MnIrCu₂ in I4/mmm
functional: LDA
net magnetic moment: 0.9 μB per atom